DFT results

## Cd₂SSe (space group R-3m, No. 166)
rev-vdW-DF2 results
remark: doubtful: it includes the strain energy of another functional's geometry
enthalpy of formation: -0.55 eV atom⁻¹

## NbBiSr₂O₆ (space group P4/mmm, No. 123)
TPSS results
remark: doubtful: it includes the strain energy of another functional's geometry
enthalpy of formation: -2.26 eV atom⁻¹

## AsSbSeTe₂ (space group Imm2, No. 44)
revTPSS results
remark: doubtful: it includes the strain energy of another functional's geometry
enthalpy of formation: 0.08 eV atom⁻¹

## scandium oxide (space group R-3c, No. 167)
vdW-DF-C09 results
remark: doubtful: it includes the strain energy of another functional's geometry
enthalpy of formation: -3.96 eV atom⁻¹
experimental value: Sc2O3 (C-type (bcc), Ia-3): formation enthalpy -1909 kJ/mol, or -3.957 eV/atom (298.15 K)

## HfZr (space group R-3m)
SevenNet-l3i5 (machine-learned potential) results
enthalpy of formation: 0.02 eV atom⁻¹

## Nb₃SrO₆ (space group R3m, No. 160)
r2SCAN results
remark: doubtful: it includes the strain energy of another functional's geometry
enthalpy of formation: -2.41 eV atom⁻¹

## LaLuAl2O6 (space group P-3m1)
PBE results
enthalpy of formation: -3.14 eV atom⁻¹

## TaBiCa₂O₆ (space group P4/mmm, No. 123)
PBEsol results
enthalpy of formation: -2.33 eV atom⁻¹

## CrMo₂WN₄ (space group P3m1, No. 156)
MACE-MPA-0 (machine-learned potential) results
enthalpy of formation: -0.39 eV atom⁻¹

## BaSnZr2O6 (space group Amm2)
PBE results
enthalpy of formation: -2.87 eV atom⁻¹

## PbSiCSn (space group P3m1, No. 156)
MS2 results
remark: doubtful: it includes the strain energy of another functional's geometry
enthalpy of formation: 0.36 eV atom⁻¹

## shandite-type Pb₂Pd₃S₂
PBE results
remark: doubtful: it includes the strain energy of another functional's geometry
enthalpy of formation: -0.40 eV atom⁻¹